First-principles data

Crystal, Theory, Remark, Result
"SiHI2 on MnP-type RhSi(011), Si-terminated, in the b < a < c axis setting", rev-vdW-DF2, "some starts fell apart, so it may be short-lived", shortest adsorbate-to-substrate Si–Rh bond distance 2.30 Å; shortest adsorbate-to-substrate H–Rh bond distance 1.91 Å; shortest adsorbate-to-substrate I–Si bond distance 2.79 Å; longest I-Si bond length in the adsorbate 2.65 Å; Si–H bond length in the adsorbate 1.60 Å
SiCl/Rh(111), rev-vdW-DF2, -, shortest adsorbate-to-substrate Si–Rh bond distance 2.29 Å; Si–Cl bond length in the adsorbate 2.05 Å